DFT results

ε-gallium telluride, sheet, 3 layers by PET-OMat-S+D3(BJ) (machine-learned potential) → cleavage energy 0.31 J/m²
PtSrAs (space group P63/mmc) by DFT-PBE → density of states within about 0.4 eV of the Fermi level 0.548 states/eV per atom
LuRbOS (space group R3m) by DFT-PBEsol → calculated band gap 1.89 eV
Zn3Au4Cu5 (space group P321) by DFT-PBE → density 12.24 g/cm³, mean distance to the nearest neighbour 2.676 Å, lattice constant a 4.849 Å, lattice constant c 8.670 Å, mean distance from Cu to its 12 nearest neighbours 2.741 Å, mean distance from Au to its 12 nearest neighbours 2.755 Å
monoclinic zirconium dioxide (space group P21/c), (010) surface plane, 7.9 Å film by HSE06@PBE → ionization potential 4.93 eV
Li2ZnGeO4 (space group C2/m), (010) surface, 7.3 Å film by HSE06@PBE → calculated band gap 4.03 eV
PdIr3Si8 (space group Cmmm) by DFT-PBE (remark: doubtful: it includes the strain energy of another functional's geometry) → formation energy -0.43 eV per atom
germanium diselenide, (110) film, about 7 Å thick by DFT (LDA) → work function 4.81 eV